Computed values

HISS predicts that interstitial O near the interface of orthorhombic Hf0.5Zr0.5O2(100) on amorphous SiO2 (0.1 Å into the orthorhombic Hf0.5Zr0.5O2 from interface 1, bonded to 2 Hf + 1 Zr at charge +1, bonded to 1 Hf + 1 Si + 1 Zr at charge -2) (remark: one site in one model; a metastable level in HSE06; the defect moves or rebonds away from this site; the same calculation in HSE06 missed its lab check) has a trap level Et(0/-1) referenced to EV of orthorhombic Hf0.5Zr0.5O2 of 3.32 eV and a trap level Et(-1/-2) referenced to EV of orthorhombic Hf0.5Zr0.5O2 of 2.15 eV.